Computed values

compound  space group  functional  remark  result
monoclinic Sr$_{2}$MnO$_{3}$  C2/c, No. 15  HSEsol  not the ground state  calculated band-gap energy 2.27 eV
AgInS2O8  C2/m  MACE-MPA-0 (machine-learned potential)  -  ΔE$_{f}$ -1.45 eV per atom